La4O4Se3 [Amm2] by HSE06 hybrid DFT → ΔH$_f$ -3.01 eV atom⁻¹
Co$_3$FeN$_4$ [P-43m], (221) slab by r2SCAN meta-GGA → E$_{surf}$ 1.49 J m-2